- (010) M-yttrium tantalate surface (space group C2/c, monoclinic), 5.5-Å-thick slab: revTPSS valence band maximum below the vacuum level 7.08 eV
- Pt1 S1 Se5 Sn2 (space group Cm, monoclinic), 2D sheet, 2-layer slab: r2SCAN+D3(BJ) (remark: doubtful) reciprocal of the direction-averaged inverse hole effective mass 1.574 m_e
- (11-20) C1 Ge1 Sn2 surface (space group R3m, rhombohedral), 5.9-Å-thick slab: MACE-MPA-0 (machine-learned potential) surface formation energy 0.32 J/m^2
- Ca2PbO4 (calcium plumbate) (space group Pbam, orthorhombic), (010)-oriented surface, 9.7-Å-thick slab: MS2 (remark: doubtful: it includes the strain energy of another functional's geometry) surface formation energy 1.14 J/m^2
- Mg2BrCl3 (space group C2/m), sheet, 1 layer: PBEsol+D3 electron affinity χ 2.33 eV
- wulfenite (lead molybdate) (space group I41/a, tetragonal): r2SCAN ΔHf -2.02 eV/atom; vs experiment: formation enthalpy = -1051.9 kJ/mol (wulfenite, 298.15 K)
- InGa5P6 (space group Cm), (010) surface, 11.7 Å film: MACE-MPA-0 (machine-learned potential) surface formation energy 0.68 J/m^2
- (100) C1 Si2 surface (space group Imm2, orthorhombic), 9.7-Å-thick slab: PBE electron affinity χ 4.83 eV
- B1 Ga1 S2 (space group P-6m2, hexagonal), neutral boron monovacancy (V(B)), supercell size: 32 atoms: LDA (remark: doubtful: the moment doesn't fit the electron count, so bands are partly filled on this k-mesh) total magnetization of the cell 0.749 μ_B, maximum local spin moment 0.262 μ_B
- (010) Al1 N2 Sc1 surface (space group Cm, monoclinic), 15.4-Å-thick slab: rev-vdW-DF2 valence band maximum below the vacuum level 4.15 eV
- (001) rock-salt titanium nitride surface (space group Fm-3m, cubic), 10.6-Å-thick slab: PBE nearest-neighbor distance averaged over all atoms 2.078 angstrom, film thickness t from the outermost nuclear positions 8.610 angstrom, min. internuclear distance 2.006 angstrom
- Ga5P2As3 (space group Cm), (010) surface, 5.9 Å film: PBEsol valence band maximum below the vacuum level 5.15 eV